Computed values

formula; space group; system; method; remark; result
Ta2AlC; P63/mmc; In on Ta's site; PBEsol on r2SCAN geometries; not checked against measurements; solution energy of In relative to bulk In and bulk Ta 3.58 eV
tetragonal copper dialuminide (CuAl2); I4/mcm, No. 140; antimony replacing copper; r2SCAN; not checked against measurements; solution energy of Sb relative to bulk Sb and bulk Cu 2.57 eV
interstitial Ge in phosphosilicate glass, one P to every eight Si; -; defect charge +1, E_F at mid-gap, mean over cells (lowest-energy site in each); r2SCAN+rVV10 on r2SCAN geometries; "not checked against measurements; the glass is a bond-switching model; the glass settled further in some cells"; "solution energy with respect to elemental bulk Ge 2.38 eV; dissolution energy with respect to a free Ge atom -1.68 eV"
cubic intermetallic OsAl; Pm-3m, No. 221; silver replacing osmium; PBEsol on r2SCAN geometries; not checked against measurements; solution energy of Ag relative to bulk Ag and bulk Os 0.36 eV